Ca6ZrSe8 in Fm-3m, ε_biax = +2.4% in the (111) plane, all other strains zero by r2SCAN => mean nearest-neighbour (NN) spacing 2.876 Å, shortest Zr–neighbor distance in the first coordination shell 2.747 Å, longest Zr bond length in the first coordination shell 2.747 Å
Cd2P2O7 (cadmium pyrophosphate) in C2/m, in the Co2P2O7 lattice by r2SCAN => mean nearest-neighbour (NN) spacing 1.609 Å, average Cd-site bond length (6 nearest neighbors) 2.176 Å
Li3MoO3F3 in R3, external pressure of 1.5 GPa by PET-OMAD-S (machine-learned potential) => average volume per atom 10.0 A^3/atom
ordered AlAs0.4Sb0.6 in I-4m2, +1% biaxial strain parallel to (001) by MS0 => average volume per atom 27.3 A^3/atom
Ni2Ag5 in C2/m by PET-OMat-S (machine-learned potential) => lowest zone-center optical phonon frequency (negative if imaginary) 73.80 cm⁻¹
Al2Se2Te in I41md, external pressure of 8 GPa by PET-OMat-S (machine-learned potential) => directionally averaged lattice thermal conductivity κL at room temperature 2.728 W/mK, phonon thermal conductivity κph in the plane normal to c at room temperature 2.759 W/mK, c-axis lattice thermal conductivity at room temperature 2.667 W/mK, orientation-averaged phonon thermal conductivity at room temperature for isotopically pure material 2.778 W/mK
In3N2As in P3m1 by PBEsol => lowest zone-center optical phonon frequency (negative if imaginary) 39.99 cm⁻¹
FePTe in P21/c, in the FeAsTe lattice by PBEsol => lowest zone-center optical phonon frequency (negative if imaginary) 103.7 cm⁻¹
ordered CdGeAs0.5P1.5 in C2, ε_[100] = -1%, uniaxial by SG4 => average volume per atom 22.6 A^3/atom
Ru3Pt2Ni in P4/mmm, ε_biax = +1.5% in the (100) plane, all other strains zero by mBEEF => DOS near EF (about ±0.2 eV) 1.159 states/eV per atom, total energy per atom referenced to zero strain 12.20 meV per atom, mean in-plane stress (negative in compression) 9.544 GPa
Ca2O2Cl3 in C2/m, ε_[100] = -1%, uniaxial by r2SCAN (remark: doubtful: two programs disagree under PBEsol) => unit-cell edge length c 6.148 Å, shortest O–neighbor distance in the first coordination shell 1.343 Å, longest O bond length in the first coordination shell 1.343 Å
Mo2IrSi3 in P4/mmm, +3% biaxial strain in the (110) plane, other dimensions held by HSE03 => calculated band gap Eg 0.00 eV
KNa4CuO2Se in P4/mmm, -3% uniaxial strain along [001] by HSEsol => calculated band gap Eg 2.84 eV
ordered ScTe0.5Se1.5 in P1, -4.5% biaxial strain parallel to (010) by LDA => average volume per atom 22.8 A^3/atom
MgScCu in P-62m by HSE06 (remark: doubtful: it includes the strain energy of another functional's geometry) => formation energy per atom -0.15 eV per atom
GeHfO3 in R3m by LDA => reciprocal of the direction-averaged inverse hole effective mass 1.329 m_e